{"formula": "HfCrSi", "sg": "Pnma", "case": "Y substituting for Hf, 1 in 8", "xc": "r²SCAN+rVV10", "density of states within about 0.4 eV of the Fermi level [states/eV per atom]": 0.522}
{"formula": "Ta4GaTe2Se2S4", "sg": "Imm2", "xc": "MS1", "density of states within about 0.4 eV of the Fermi level [states/eV per atom]": 0.305}